[r²SCAN] monoclinic hafnium(IV) oxide, carbon interstitial defect, net spin 0 μB at charge +4 and 1 μB at charge +3, in a metastable form at charge +3 (remark: one charge is never the lowest (negative U); the host also self-traps holes; such values missed their lab check): emission width at 0 K (hole capture at charge +3) = 0.52 eV